Computed values

Within RPBE//r²SCAN+rVV10, the etch step (*Si)SiH3 + *Si-H → *Si-*Si + SiH4(g), where the two that stay were already bonded before the step (SiH4 leaving, with a neighbour's H; once the site has reacted with 2 H2) on Si(100)-(2×1), with one H on each dimer atom (1.18 nm² cell) (remark: r2SCAN+rVV10 missed its lab check on desorption) is found to have a reaction energy with the separated products as the final state of 0.95 eV.
Within ωB97M-V//ωB97X-D3(BJ), gaseous P(vinyl)2 (name: divinylphosphorus) is found to have a cation energy change on optimisation from the neutral molecule's geometry of -0.11 eV and a negative-ion energy change on relaxing from the neutral's geometry of -0.08 eV.
Within r²SCAN+rVV10, an unsupported 8-cation-layer HfO2 (001) slab cleaved from the monoclinic P21/c phase (O → 2 F substitution, 2 per 26 Å² on each side) (remark: the same calculation in HSE06 missed its lab check; the k-mesh can miss a band edge) is found to have an ionization energy from the bulk VBM averaged over both surfaces of 9.48 eV.
Within r²SCAN + dilute-defect thermodynamics, the Ti_Al defect in Al2 Ti1 (Cmmm, No. 65) (2b Wyckoff site of Al, a shorter than b) (remark: not checked against measurements; it's magnetic in only some functionals) is found to have an effective defect formation energy in the stoichiometric compound at low temperature of 1.15 eV.
Within ωB97M-V/SMD//B3LYP-D4 with 12 explicit outer waters, the [Pb(NH2OH)2(H2O)4]2+ cation in aqueous media (octahedral, singlet, ligand bound by 1 O on N and 1 amine N, protonated at O on N and amine N; ligand, in any protonation state: hydroxylamine) is found to have a sum of IAO charges on the outer-shell water molecules of 0.26 e.
An O atom (bonded to 1 In and 2 Ga; 3.27 Å from the defect) at interstitial H (charge -1; as a hydroxyl; nearest metals Zn at 2.3 Å, In at 2.5 Å, In at 2.6 Å, In at 3.0 Å and Ga at 3.5 Å) in amorphous InGaZnO4 with a low mass density of 5.53 g cm⁻³ was studied in r²SCAN (remark: such values missed their lab check; a learned potential made the glass; metals trap two of the electrons, and in HSE06 such forms are almost never as stable as charge +1; includes a lasting rearrangement of the glass), where its ¹⁷O quadrupolar coupling constant C_Q equals 5.77 MHz and its quadrupolar asymmetry parameter ηQ equals 0.35.
Within transition-state theory on rev-vdW-DF2//r²SCAN+rVV10, tricarbonyl(trimethylenemethane)ruthenium adsorbed on bare Ru(0001) (1.01 nm² cell) (remark: this method missed its lab check on desorption; the adsorbed molecule has a nearly broken bond) is found to have a molecular desorption activation energy from the local Arrhenius slope at 250 °C of 3.66 eV, a base-10 logarithm of the rate constant for desorption of the intact molecule in s⁻¹ at 150 °C of -24.7, a base-10 logarithm of the rate constant for desorption of the intact molecule in s⁻¹ at 250 °C of -16.3, a base-10 logarithm of the rate constant for desorption of the intact molecule in s⁻¹ at 350 °C of -10.7 and a base-10 logarithm of the rate constant for desorption of the intact molecule in s⁻¹ at 450 °C of -6.7.
Si-N bond breaking in silicon nitride (modeled by the cluster Si(NHSiH3)2(OH)-NHSiH3) by H2O with assistance from 1,2-ethanediamine in aqueous solution (1 M etchant, 3 more waters treated explicitly, associative channel) was studied in r²SCAN-D4/SMD//B3LYP-D4 (remark: this method missed its lab check; ωB97M-V's Si-N barriers are far below those from measured etch rates), where its ΔG‡ at 25 °C (maximum rise in G from the reactants or any prior minimum) equals 60.0 kJ/mol and its log10 of the per-bond transition state theory rate in s⁻¹ at 25 °C in 1 M etchant equals 2.3.
Within PBE0-D3(BJ)//ωB97X-D3(BJ), gaseous TaEtCl4 (name: tetrachloro(ethyl)tantalum) (remark: not checked against measurements) is found to have a vertical ionisation energy (VIE) of 10.03 eV, an adiabatic IE of 8.57 eV, an EA (vertical) of 1.83 eV, an adiabatic electron affinity of 2.06 eV and an anion vertical electron detachment energy (VEDE) of 2.36 eV.
The reaction Ge2H6(g) → GeH3* + GeH3* (dissociative adsorption) at the two atoms of one dimer (bare Ge and bare Ge) on otherwise H-covered Si(001) with a (2×1) reconstruction (2.36 nm² supercell) was studied in ωB97M-V//r²SCAN+rVV10 (remark: r2SCAN+rVV10 missed its lab check on barriers), where its activation energy from the adsorbed state equals 0.55 eV, its transition-state energy relative to the separated reactants equals -0.03 eV, its reverse activation barrier Ea(rev) equals 2.35 eV and its Ea,overall (largest energy increase from any state to a later one) equals 0.55 eV.
A Zn atom (bonded to 5 O; 3.94 Å from the defect) at interstitial H (charge +1; as a hydroxyl; nearest metals Ga at 2.5 Å, Ga at 2.6 Å, In at 2.9 Å, In at 3.3 Å and Zn at 3.5 Å) in amorphous In-Ga-Zn-O (In:Ga:Zn = 1:3:2) was studied in HSE06 on r²SCAN geometries (remark: such values missed their lab check; a learned potential made the glass), where its ⁶⁷Zn C_Q equals 15.7 MHz.
Within ωB97M-V//ωB97X-D3(BJ), the gas-phase dissociative electron attachment e⁻ + BH(NEtMe) → BH + NEtMe⁻ (remark: not checked against measurements) is found to have a thermodynamic threshold (T = 0 K) of 3.96 eV.
Within r²SCAN+rVV10, a 3-atom Cu cluster on bare rutile TiO2(110) (lowest heaped or upright form) (remark: depends on the slab's thickness) is found to have a smallest Cu-Cu separation within the cluster of 2.27 Å, a shortest distance to a surface O atom of 2.01 Å, a cluster charge by Bader (QTAIM) partitioning of 0.87 e, a net Hirshfeld spin moment of the cluster of 0.0 μ_B and an adhesion energy relative to the free cluster frozen in its supported geometry (positive = bound) of 3.94 eV.
the gas-phase dipolar dissociation e⁻ + As(SiH3)2 → As(SiH3)⁻ + SiH3⁺ + e⁻ was studied in CCSD(T)//ωB97X-D3(BJ) (remark: not checked against measurements), where its thermodynamic threshold (T = 0 K) equals 9.12 eV.
Within binary-encounter-Bethe (BEB) theory on Hartree-Fock orbitals with an ωB97M-V threshold, gaseous SbFBr (name: bromofluoroantimony) (remark: not checked against measurements) is found to have a peak electron-impact TICS of 8.77 Å² and an electron energy at the ionization cross section maximum of 66 eV.
The reaction O-H* + SiMe3Cl → O-SiMe3* + HCl (first ligand exchange) on α-cristobalite SiO2(101) with 4.9 single Si-OH groups per nm² (1.63 nm² supercell) was studied in ωB97M-V//r²SCAN+rVV10 with a CCSD(T) cluster correction (remark: not checked against measurements), where its adsorption energy before reaction, E(adsorbed) − E(separated) equals -0.57 eV, its E(separated products) − E(separated reactants) equals -0.34 eV, its energy change from separated reactants to products still adsorbed on the surface equals -0.57 eV and its desorption energy of the gaseous product equals 0.23 eV.
Within HSE06, Al on Mg's site in MgO (Fm-3m) (charge +1) is found to have an Al–O distance to the 6 nearest O neighbors of 1.97 Å and an Al–O stretching force constant for the 6 nearest O neighbors of 1.0 eV/Å².
Within PBEsol (partly with r²SCAN force constants) + T-matrix and Boltzmann transport, the Sb_B defect in c-BP (q = +1, S = 1/2, no scattering by free electrons or holes) (remark: the same calculation in r2SCAN missed its lab check on dopants that give free carriers; leaves out scattering by the defect's spin or reorientation; rough, as it's largely extrapolated to long waves; from a small supercell, whose images affect the defect strongly) is found to have a kL (300 K, defect conc. 1e21 cm⁻³) of 35.2 W m-1 K-1.
Within PBE0-D3(BJ), gaseous [CaI2]2 is found to have a r_min(Ca–I), centre to ligand of 2.825 Å, a r_max(Ca–I), central atom to ligand of 3.153 Å, an IAO partial charge of the central Ca atom of 1.61 e, a Q_Bader of the central Ca of 1.53 e and a separation of the two central atoms of 3.504 Å.
Within DD-PBE0 on HSE06 geometries, the V_Al–V_O center in theta-Al2O3 (charge +1, spin 1, on the Al site with 4 O at a mean 1.77 Å and the O site with 3 Al at a mean 1.83 Å, about C1 symmetry, nucleus: Al with 4 O at 1.75 to 1.79 Å, 3.41 Å from the atom with the most spin) (remark: the isotropic part lacks core polarization) is found to have a ²⁷Al Fermi contact coupling A_iso of -8.41 MHz and a ²⁷Al anisotropic hyperfine constant b (A∥ = a + 2b) of -0.32 MHz.
rock salt AlN with Dy on 8.33% of the cation sites (stress-free, one quasi-random Al44Dy4N48 cell) was studied in HSE06 on r²SCAN+rVV10 geometries (remark: this method missed its lab check; 4f levels left out), where its calculated bandgap energy (counting any defect levels) equals 4.0 eV.
The reaction Si-O + H2O → Si-OH + H-O of one molecule with one Si-O bond in glassy Hf2Si2O5N2 (local environment of one typical 1.59 Å bond: 4 O around the attacked Si, 1 Si and 1 Hf around the departing O, with a 129° bond angle at the latter) was studied in r²SCAN on r²SCAN+rVV10 geometries (remark: barely checked against measurements; a learned potential made the glass; probably about 0.2 eV too low, to judge by coupled cluster on molecules; the search is unsure in glasses with a metal; the attacked bond doesn't fully break), where its ΔE‡ (relative to the separated gas molecule and glass) equals 2.26 eV.
Within PBEsol on r²SCAN geometries, Pd impurity in Al1 Ni1 (Pm-3m, No. 221) (chemical potentials bounded by the elemental phases or spontaneous vacancy formation, competing compounds not considered) (remark: the same calculation in r2SCAN missed its lab check; this route is in doubt) is found to have a Ni-rich equilibrium activation enthalpy of diffusion via V_Ni, with its most stable site as the zero of energy of 3.97 eV, an activation energy for Al-vacancy-mediated diffusion at equilibrium under Ni-rich conditions, referenced to the most stable site of 2.90 eV, an activation energy for Ni-vacancy-mediated diffusion at equilibrium under Al-rich conditions, referenced to the most stable site of 2.59 eV and an Al-rich equilibrium activation enthalpy of diffusion via V_Al, with its most stable site as the zero of energy of 5.99 eV.
Ta-substituted SnO2 (P42/mnm, Sn-site dopant fraction x = 6.25%, N_Ta = 1.7×10²¹ cm⁻³) (neutral dopants on a regular lattice, r2SCAN cell of the dopant-free crystal, SOC off) was studied in r²SCAN (remark: not checked against measurements), where its electron Fermi energy (EF − Ec) with the donors replaced by host atoms and their electrons compensated by jellium equals 1.587 eV.